Computed values

According to r2SCAN+rVV10, tris(methylcyclopentadienyl)yttrium adsorbed on amorphous HfO2 with 6.7 OH per nm² (1.19 nm² cell) (remark: crowded by its periodic images; one patch of a glass that a learned potential made) has a nearest-neighbor distance from the molecule's Y to surface O of 2.32 angstrom, a maximum fractional increase in the molecule's Y-C bond length upon adsorption of 6 % and a total Bader charge of the adsorbed molecule of -0.01 e.